Calculated properties

At the PBEsol on HSE06 geometries level, an oxygen divacancy (Vac_{O}–Vac_{O}) in beta-Ga₂O₃ (C2/m, no. 12) (charge state +1, total spin 1/2, O sites with CN = 3 (avg. O–Ga 1.91 Å) and CN = 3 (avg. 1.87 Å), point group ≈ C1) (remark: this charge is never the stable one) shows a total net spin on gallium atoms of 0.65 electrons and a total net spin on oxygen atoms of 0.35 electrons. At the PBEsol on HSE06 geometries level, Mn on Ga's site next to a vacancy of N in wurtzite GaN (P63mc) (charge 0, spin 5/2, about Cs symmetry) shows a total net spin on gallium atoms of 0.24 electrons, a total net spin on manganese atoms of 4.30 electrons and a total net spin on nitrogen atoms of 0.46 electrons.